DFT results

Task: estimate the r²SCAN+rVV10//rev-vdW-DF2 result for the reaction W(CH3)(CH)* → W(CH)* + CH3* on W(110) (remark: this method puts whole depositions too far uphill).
Answer: energy change of the surface reaction, each species adsorbed on its own 0.09 eV

Q: What does harmonic transition-state theory on optB88-vdW//rev-vdW-DF2 give for the elementary step Ru(C6H6)* → Ru* + C6H6* on the Al/Ru-terminated RuAl(110) slab (remark: the same calculation in rev-vdW-DF2 missed its lab check on barriers)?
A: The log10 of the forward rate constant in s⁻¹ at 200 °C is 0.4, the log10 of the forward rate constant in s⁻¹ at 300 °C is 2.4, the log10 of the forward rate constant in s⁻¹ at 400 °C is 3.8 and the base-10 logarithm of the per-site reverse rate constant in s⁻¹ at 300 °C and unit coverages is 8.9.

Q: What does optB88-vdW//rev-vdW-DF2 give for the fragmentation of surface-bound Al(N(CH3)2)3Cl into Al(N(CH3)2)2Cl and N(CH3)2 adsorbates on the aluminum-terminated (10-11) face of Ni2Al3 (remark: this method puts whole depositions too far uphill)?
A: The energy change of the surface reaction, each species adsorbed on its own is -0.96 eV.

Task: estimate the r2SCAN meta-GGA result for a free-standing (111) nanofilm (thickness 1.04 nm) of AuAl2 (space group No. 225) ([10-1] transport at 300 K, 9 atomic layers, two Al-terminated surfaces with an as-cut outer Al–Au interlayer distance of 0.87 Å) (remark: not checked against measurements).
Answer: width-normalised ballistic conductance for a chemical potential shift of -0.2 eV 9.46 G₀/nm, width-normalised ballistic conductance for a chemical potential shift of -0.1 eV 8.80 G₀/nm, width-normalised ballistic conductance for a chemical potential shift of +0.1 eV 9.11 G₀/nm and width-normalised ballistic conductance for a chemical potential shift of +0.2 eV 7.35 G₀/nm

Q: What does RPBE on rescaled r²SCAN geometries (VASP) give for Cu on Ag's site at the intrinsic stacking fault on (111) in Ag (space group Fm-3m) (remark: not checked against measurements)?
A: The E_seg at the site nearest the fault plane, negative for binding is 0.005 eV and the segregation energy at the lowest-energy site near the fault (negative = bound) is 0.000 eV.

Q: What does HSE06 hybrid DFT give for silver replacing hafnium in HfZrO4 (space group No. 7) (polar orthorhombic phase, Hf and Zr in alternate (001) planes, charge 0, spin 1/2, about C1 symmetry, nucleus: Zr with 7 O at 2.09 to 2.26 Å, 2.09 Å from the atom with the most spin) (remark: hardly checked against measurements for such a metal; the isotropic part is numerically unsure by about 3 MHz; the isotropic part lacks core polarization)?
A: The ⁹¹Zr isotropic hyperfine coupling constant is 8.88 MHz.

Q: What does TASK on r²SCAN geometries give for GaP (F-43m) with Sn on 3.12% of the Ga sites (7.7×10²⁰ cm⁻³) (periodic array of neutral dopants, at the undoped r2SCAN lattice, no spin-orbit coupling) (remark: the same calculation in HSE06 missed its lab check)?
A: The theoretical doping-induced change in the separation of the host-like conduction and valence band edges is -0.081 eV.

Task: estimate the r²SCAN+rVV10 result for the reaction O-H* + ZnEt2 → O-ZnEt* + C2H6 (first ligand exchange) on 4H-SiC(0001) fully OH-covered, one OH per top Si atom (computational cell spanning 0.98 nm^2) (remark: not checked against measurements; on the hexagonally stacked one of this polytype's two terraces).
Answer: reactant adsorption energy (negative if bound) -0.52 eV, E_rxn (non-interacting reactants to non-interacting products) -1.79 eV, ΔE (separated reactants → adsorbed products, before desorption) -2.07 eV and ΔE_des (gaseous product) 0.28 eV

Task: estimate the r2SCAN meta-GGA result for an O atom (bonded to 2 In, 1 Ga and 1 Zn; 2.73 Å from the defect) at interstitial H (charge -1; as H on metal; nearest metals Ga at 1.6 Å, Zn at 1.8 Å, Ga at 2.8 Å, Ga at 2.9 Å and In at 3.1 Å) in a-InGaZnO (In:Ga:Zn = 1:4:1) (remark: such values missed their lab check; a learned potential made the glass; usually not the lowest form at this charge; includes a lasting rearrangement of the glass).
Answer: ¹⁷O C_Q 2.80 MHz and quadrupolar asymmetry parameter ηQ 0.33

Task: estimate the RPBE//r²SCAN+rVV10 result for the reaction O-SiCl3* + N2H4 → O-SiCl2(NHNH2)* + HCl (co-reactant's ligand exchange; following O-H* + SiCl4 → O-SiCl3* + HCl; the grafted Si is bonded to one O of the surface) on (101) face of α-cristobalite (SiO2) bearing 4.9 single silanols (≡Si–OH) per square nanometre (computational cell spanning 1.63 nm^2) (remark: not checked against measurements).
Answer: reactant adsorption energy (negative if bound) -0.48 eV, E_rxn (non-interacting reactants to non-interacting products) 0.20 eV, E_rxn at the preferred site among those considered (non-interacting reactants to non-interacting products) 0.09 eV, ΔE (separated reactants → adsorbed products, before desorption) 0.13 eV and ΔE_des (gaseous product) 0.07 eV

Task: estimate the HSE06 on r²SCAN geometries (VASP) result for Si-site O substitution at the I3 (T2) fault lying in the (0001) plane of Si (space group No. 194) (net charge 0, measured from its energy on the bulk site) (remark: not checked against measurements).
Answer: E_seg (hexagonal stacking, 1.2 Å from the fault midplane) 0.020 eV and site energy at 2.0 Å from the fault center (cubic stacking) 0.000 eV

Q: What does r²SCAN-D4//ωB97X-D3(BJ) give for the initial complex formed between Mo(C6H6)(CO)2 and SiH2Cl2 in the gas phase before the oxidative-addition step that yields MoH(SiHCl2)(C6H6)(CO)2 (spin singlet) (remark: not checked against measurements)?
A: The enthalpy minus the summed enthalpies of the isolated reactants, all at 298 K is -78.0 kJ/mol.